Compound	Method	Remark	Result
the reaction SiBrN(CH3)2* → N(CH3)2* + SiBr* on Si-terminated C54-TiSi2(111)	rev-vdW-DF2	this method missed its lab check	activation energy from the adsorbed reactant 0.53 eV
the reaction AlI* → Al* + I* on Al/Rh-terminated RhAl(110)	rev-vdW-DF2	this method missed its lab check	activation energy from the adsorbed reactant 0.44 eV; apparent activation energy relative to the gas-phase reactant -2.66 eV
loss of one H atom from adsorbed H₂O to the Al/Sc-terminated Al₃Sc(111) surface, leaving OH* and H*	optB88-vdW//rev-vdW-DF2	the same calculation in rev-vdW-DF2 missed its lab check	activation energy from the adsorbed reactant 0.67 eV; apparent activation energy relative to the gas-phase reactant -0.09 eV
the reaction AlCpI2* → AlI2* + (Cp)* on Al-terminated Al3Ti(110)	r2SCAN+rVV10//rev-vdW-DF2	the same calculation in rev-vdW-DF2 missed its lab check	activation energy from the adsorbed reactant 0.50 eV; apparent activation energy relative to the gas-phase reactant -1.86 eV